{"compound": "gallium mononitride (GaN)", "system": "Fe-on-Ga substitution neighboring a Zn-on-Ga substitution (Fe_Ga–Zn_Ga), charge 0, spin 2, about C1 symmetry, nucleus: Ga with 4 N at 1.94 to 1.97 Å, 3.2 Å from the atom with the most spin", "method": "PBEsol on HSE06 geometries", "quadrupole coupling eQVzz/h of ⁶⁹Ga [MHz]": 11.3, "net spin on the atom (in its Voronoi cell) [electrons]": 0.018}
{"compound": "the product complex of the gas-phase ligand exchange Hf(CH3O)(CH3)3 + Al(CH3)3 → Hf(CH3)4 + Al(CH3O)(CH3)2", "system": "singlet", "method": "r2SCAN-D4//ωB97X-D3(BJ)", "remark": "not checked against measurements", "enthalpy at 298 K relative to the separated reactants [kJ/mol]": -102.4}
{"compound": "a-InZnO (In:Zn = 5:1)", "system": "In atom (bonded to 5 O; 3.42 Å from the defect) at interstitial H (charge -1; as H on metal; nearest metals Zn at 1.7 Å, In at 1.9 Å, In at 2.3 Å, In at 3.1 Å and In at 3.4 Å)", "method": "DFT (r2SCAN)", "remark": "such values missed their lab check, which had only other elements; a learned potential made the glass; usually not the lowest form at this charge", "quadrupole coupling C_Q of ¹¹⁵In [MHz]": 133, "field-gradient asymmetry η": 0.60}
{"compound": "a single Au adatom on Cu(110) under 3% of biaxial compression", "method": "DFT-PBEsol", "remark": "the same calculation in r2SCAN+rVV10 missed its lab check on metal adatoms", "adsorption energy from the free atom (negative if bound) [eV]": -3.898}
{"compound": "W", "space_group": "Pm-3n", "system": "interstitial B, most stable site, B next to 7 W, B taken from α-rhombohedral B", "method": "RPBE on rescaled r2SCAN geometries", "remark": "the same calculation in r2SCAN missed its lab check on heats of solution", "solution energy (without zero-point energy) [eV]": 1.74}
{"compound": "polar orthorhombic (Pca21) ZrO2 with N on 1.56% of the anion sites and Cl on 1.56% of the anion sites", "system": "stress-free, Zr32O62NCl cell, single domain, axis 1 the long one and 3 along the polarization as counted from fluorite", "method": "hybrid DFT (HSE06)", "remark": "not checked against measurements", "piezoelectric constant e33 [C/m²]": -1.47, "piezoelectric constant e31 [C/m²]": -2.17, "piezoelectric constant e32 [C/m²]": -1.89, "piezoelectric constant e15 [C/m²]": -0.36, "piezoelectric constant e24 [C/m²]": 0.61}
{"compound": "gas-phase oxidative addition TaHCp2 + HF → TaH2Cp2F", "method": "ωB97X-D3(BJ)", "reaction entropy at 298 K and 1 bar [J/(mol K)]": -159.2, "zero-point contribution to the reaction enthalpy [kJ/mol]": 10.6}
{"compound": "a-InGaO (In:Ga = 2:1)", "system": "In atom (bonded to 6 O; 3.59 Å from the defect) at interstitial H (charge +1; as a hydroxyl; nearest metals In at 2.6 Å, In at 2.8 Å, In at 2.8 Å, Ga at 3.3 Å and In at 3.6 Å)", "method": "LAK on r2SCAN geometries", "remark": "such values missed their lab check, which had only other elements; a learned potential made the glass", "quadrupole coupling C_Q of ¹¹⁵In [MHz]": 154}